Computed values

underdense amorphous InGaZnO4 of density 5.53 g/cm³, In atom (bonded to 5 O; 3.37 Å from the defect) at an O vacancy holding one H (charge +1; as H on metal; the missing O was bonded to 1 In and 2 Ga; nearest metals Ga at 1.8 Å, Ga at 1.8 Å, In at 2.2 Å, Zn at 3.4 Å and In at 3.4 Å) / r2SCAN (remark: not checked against measurements; a learned potential made the glass; without the cell's charged background, about 0.2 eV higher per unit of positive charge; with the core hole its sign may differ) / initial-state In 1s core-level shift (CLS) from the mean In binding energy in the defect-free film: 0.52 eV / defect-induced initial-state shift in the In 1s binding energy of the same atom: 0.12 eV